Computed values

At the r²SCAN level, LiCdPuO₅ in C2/c, monoclinic shows an effective mass of electrons in the [101] direction of 2.2 m₀, a conduction-band effective mass at 12° from [101̄] of 11 m₀ and a me*[010] of 36 m₀.